Calculated properties

| formula | system | functional | remark | result |
|---|---|---|---|---|
| hydroxylated rutile SnO$_{2}$(110) with 4.7 terminal OH and 4.7 μ-OH per nm² | reaction O-H* + AlMe3 → O-AlMe2* + CH4 (first ligand exchange), surface cell area 1.29 nm² | rev-vdW-DF2//r2SCAN+rVV10 | r2SCAN+rVV10 missed its lab check on barriers; other bonds change too; sensitive to the slab's thickness | E$_{a}$ from the adsorbed state 0.10 eV; saddle-point energy relative to the separated reactants -0.97 eV; reverse reaction barrier relative to the adsorbed product state 1.91 eV; ΔE‡_overall, largest rise from any state to a subsequent one, desorption step included 0.18 eV |
| bare Ge(001)-2×1 surface | reaction PH2C(CH3)3(g) → PHC(CH3)3* + H* (dissociative adsorption) at neighbouring atoms of two dimers in one row (bare Ge and bare Ge), surface cell area 2.56 nm² | r2SCAN+rVV10 | this method missed its lab check on barriers | E$_{a}$ from the adsorbed state 0.83 eV; saddle-point energy relative to the separated reactants -0.73 eV; activation energy for the back reaction 0.75 eV |
| SiO$_{2}$(101) (α-cristobalite) with 2.4 trimethylsiloxy groups and 2.4 OH per nm² | reaction O-H* + AlMe3 → O-AlMe2* + CH4 (first ligand exchange), 1.63 nm² surface cell | RPBE//r2SCAN+rVV10 | r2SCAN+rVV10 missed its lab check on barriers | activation energy E$_{a}$ measured from the adsorbed state 0.43 eV; relative energy of the TS (separated reactants = 0) 1.40 eV; reverse barrier height measured from the adsorbed product state 1.59 eV |
| otherwise clean Si$_{0.5}$Ge$_{0.5}$(001)-(2×1) coherently strained to Si (−2.0% strain) | reaction PHC(CH3)3* → PC(CH3)3* + H* (decomposition of an adsorbed fragment; the group's H moves to a surface Ge atom that is three or more bonds from its site, and its P atom bonds to a surface Si atom that is two bonds from its site) at the two atoms of one dimer (Si-PHC(CH3)3 and Si-H), surface cell area 2.36 nm² | r2SCAN+rVV10 | this method missed its lab check on barriers; may be too high, as neighbouring dimers tilt alike at a saddle; one random arrangement of the alloy | E$_{a}$ 1.01 eV; activation energy for the back reaction 1.16 eV |
| otherwise H-passivated Ge(001)-2×1 surface | reaction SiH3Cl(g) → SiH3* + Cl* (dissociative adsorption; SiH3 goes to the Ge atom and Cl to the Sn atom) at neighbouring atoms of two dimers in one row (bare Ge and bare Sn), surface cell area 2.56 nm² | r2SCAN+rVV10 | this method missed its lab check on barriers | E$_{a}$ from the adsorbed state 0.50 eV; saddle-point energy relative to the separated reactants 0.03 eV; activation energy for the back reaction 1.70 eV; max(E$_{j}$ − E$_{i}$) over all states i and later states j of the reaction path 0.50 eV |
| (0001) face of beta-Si$_{3}$N$_{4}$ carrying 6.0 NH$_{2}$ and 6.0 NH groups per square nanometer | etch step (*N)2(*NH)SiF + HF(g) → (*N)2SiF2···*NH2 (HF adding across the Si-N back bond (to *NH); biaxially strained by +2%), 1.56 nm² supercell | HSE06-D3(BJ)//r2SCAN+rVV10 with a CCSD(T) cluster correction | r2SCAN+rVV10 missed its lab check on barriers; a higher saddle may lie on the way | E$_{a}$ (from the adsorbed state) 1.50 eV |
| otherwise clean GaAs(110) | reaction C2H5* + H* → C2H6(g) (recombinative desorption) at two bonded surface atoms (Ga-C2H5 and As-H), 1.35 nm² cell | HSE06-D3(BJ)//r2SCAN+rVV10 | r2SCAN+rVV10 missed its lab check on barriers; a higher saddle may lie on the way | E$_{a}$ 1.55 eV; reverse reaction barrier relative to the adsorbed product state 1.93 eV |
| otherwise H-covered 4H-SiC(0001) with bilayer steps | reaction H(g) + CH3* → CH4(g) (abstraction by a radical) at a surface C atom at a step's edge, a neighbouring C bears H, 2.62 nm² cell | HSE06-D3(BJ)//r2SCAN+rVV10 | r2SCAN+rVV10 missed its lab check on barriers | E$_{a}$ from the adsorbed state 1.03 eV; saddle-point energy relative to the separated reactants 1.03 eV; reverse reaction barrier relative to the adsorbed product state 2.43 eV; ΔE‡_overall, largest rise from any state to a subsequent one, desorption step included 1.03 eV |